First-principles data

In4IrSc5 (110) surface [#123], 8.9 Å slab by PBEsol -> surface energy per unit area 1.2 J/m^2
PtCo3 (100) surface [#139], 5.4 Å slab by HSE06 (remark: doubtful: it includes the strain energy of another functional's geometry) -> surface energy per unit area 1.6 J/m^2
NiFe3 (010) surface [#71], 9.8 Å slab by mBEEF (remark: doubtful: it includes the strain energy of another functional's geometry) -> surface energy per unit area 2.1 J/m^2
AlWO4 (010) surface [#14], 9.0 Å slab by r2SCAN -> surface energy per unit area 1.2 J/m^2
InZr5 (100) surface [#65], 4.4 Å slab by MACE-MPA-0 (machine-learned potential) -> surface energy per unit area 1.4 J/m^2
Zr3N4 [R-3m], (11-20) surface, 6.8 Å film by HISS (remark: doubtful: it includes the strain energy of another functional's geometry) -> surface energy per unit area 2.2 J/m^2
NiRhP (100) surface [#129], 5.2 Å slab by MACE-MPA-0 (machine-learned potential) -> surface energy per unit area 1.6 J/m^2
Cu2BaSi (100) surface [#59], 6.2 Å slab by r2SCAN -> surface energy per unit area 0.9 J/m^2
MnTiSb (11-20) surface [#194], 6.7 Å slab by LDA (remark: doubtful: it includes the strain energy of another functional's geometry) -> surface energy per unit area 1.2 J/m^2
Mo2BaF8 (010) surface [#71], 12.5 Å slab by WC (remark: not the ground state; doubtful: it includes the strain energy of another functional's geometry) -> surface energy per unit area 0.1 J/m^2
InZnAu4Sr (100) surface [#119], 7.1 Å slab by r2SCAN -> surface energy per unit area 0.8 J/m^2
Al2GaPAs2 (001) surface [#71], 11.3 Å slab by PBEsol -> surface energy per unit area 0.8 J/m^2
Pd2PtLa2 (001) surface [#71], 12.1 Å slab by HSE12s+SOC (remark: doubtful: it includes the strain energy of another functional's geometry) -> surface energy per unit area 1.4 J/m^2
HgCdMg2Se4 (010) surface [#8], 4.3 Å slab by PET-OMat-S (machine-learned potential) -> surface energy per unit area 0.3 J/m^2
BaNiAuP [P4/nmm], (101) surface, 7.3 Å film by PET-MAD-S 1.6 (machine-learned potential) -> surface energy per unit area 0.7 J/m^2
Pt2GeBi (010) surface [#57], 3.6 Å slab by PBEsol -> surface energy per unit area 0.9 J/m^2